* the reaction Ta(HCl)N* → TaN* + HCl* on N-terminated ε-TaN(10-11): optB88-vdW//rev-vdW-DF2 (remark: the same calculation in rev-vdW-DF2 missed its lab check; freeing the products takes more than this barrier; only an estimate, as no saddle converged; a reactant or product has no intact minimum) reaction barrier measured from the adsorbed reactant 0.08 eV
* the reaction Ru(Cp)* → Ru(cyclo[CCHCHCHCH])* + H* on Ru(10-11): rev-vdW-DF2 (remark: this method missed its lab check) reaction barrier measured from the adsorbed reactant 0.92 eV
* transfer of one chlorine atom from adsorbed Al(N(CH$_{3}$)$_{2}$)Cl$_{2}$ to the Al/Co-terminated CoAl(110) surface leaving adsorbed Al(N(CH$_{3}$)$_{2}$)Cl: rev-vdW-DF2 (remark: this method missed its lab check) reaction barrier measured from the adsorbed reactant 0.04 eV, energy of the activated complex relative to the reactant in the gas phase -2.28 eV
* surface decomposition of SiCl$_{4}$* to SiCl$_{3}$* + Cl* on the Si termination of Mo$_{3}$Si(110): r2SCAN+rVV10//rev-vdW-DF2 (remark: the same calculation in rev-vdW-DF2 missed its lab check; DFT didn't follow the whole path) reaction barrier measured from the adsorbed reactant 0.35 eV, energy of the activated complex relative to the reactant in the gas phase -0.12 eV